Simulation summary

When a neutral vacant Zn site (Va_Zn) in Bi6 S5 Se2 Te4 Zn2 [#164] is calculated with r2SCAN+rVV10, the net magnetic moment of the vacancy supercell relative to the pristine supercell is 0.00 Bohr magnetons.
We ran DFT-r2SCAN on Ag1 Lu1 Se2 [#62] and found that its ΔEf is -1.35 eV/atom.